DFT results

When AlIn2N3 in P-6m2 is calculated with DFT (LDA), the calculated energy gap is 0.00 eV.

We ran DFT-PBEsol on WMoC2 in R-3m and found that its electronic DOS in a window of about ±0.2 eV centered on the Fermi energy is 0.566 states/eV per atom and its mean magnitude of the group velocity on the Fermi surface is 6.250 10⁵ m/s.

When BaFe2ZrO6 in P4/mmm is calculated with DFT-PBEsol, the calculated energy gap is 0.00 eV.

We ran DFT-PBEsol on CdHg2Te3 in Imm2 (+2.4% biaxial strain in the (001) plane) and found that its E(ε) − E(0) is 4.389 meV/atom and its mean biaxial stress (tension positive) is 0.874 GPa.

When Ru3Al in Immm is calculated with r²SCAN+rVV10 (remark: doubtful: it includes the strain energy of another functional's geometry), the ΔH_f is -0.16 eV atom⁻¹.

We ran PET-MAD-S 1.6 (machine-learned potential) on Sc4C3 in R-3m and found that its ΔH_f is -0.53 eV atom⁻¹.

When PdFe2 in P6_3/mmc is calculated with DFT-PBEsol, the magnetic moment per atom is 1.96 μ_B/atom.

When TiRuO3 in Cc is calculated with DFT (r2SCAN), the mass density is 6.358 g/cm³, the average nearest-neighbor distance ⟨d_NN⟩ is 1.962 Å, the cell parameter a is 8.749 Å, the lattice constant b is 4.756 Å, the lattice parameter c is 5.801 Å and the angle between the a and c axes of the conventional cell is 121.5 deg.

We ran DFT-PBE on Li3AuB4C4 in P2/m and found that its mass density is 4.925 g/cm³, its average nearest-neighbor distance ⟨d_NN⟩ is 1.845 Å, its cell parameter a is 4.813 Å, its lattice constant b is 2.757 Å, its lattice parameter c is 7.976 Å and its angle between the a and c axes of the conventional cell is 100.1 deg.

When GeSi2N4 in Pm is calculated with DFT-PBEsol, the minimum first-shell coordination distance d_min of Si is 1.727 Å and the maximum distance from Si to its first-shell neighbors is 1.769 Å.

When Pr3Mn4PbO12 in Pm is calculated with PBE+U, the cell parameter a is 5.582 Å, the lattice constant b is 7.804 Å, the lattice parameter c is 5.613 Å and the angle between the a and c axes of the conventional cell is 90.30 deg.

We ran DFT-PBEsol on Mg3Zn5Te8 in Pm and found that its ΔH_f is -0.54 eV atom⁻¹.

We ran DFT (LDA) on Ru (ruthenium metal) (+1% biaxial strain in the (0001) plane) (remark: without LO-TO splitting) and found that its highest phonon wavenumber at q = 0 (without LO–TO splitting) is 279 1/cm.

We ran DFT-PBE on Hf3ZrO8 in Pmm2 (-1.2% biaxial strain in the (100) plane) and found that its volume per atom is 11.1 Å³/atom.

When ZrSiC2 in P6_3mc is calculated with DFT-PBEsol (remark: without LO-TO splitting), the highest phonon wavenumber at q = 0 (without LO–TO splitting) is 821 1/cm.

When a sheet of WMoS4 (+0.5% biaxial strain in its plane) is calculated with Stillinger-Weber (force field), the lowest optical phonon frequency at Γ (imaginary shown as negative) is 141.2 1/cm.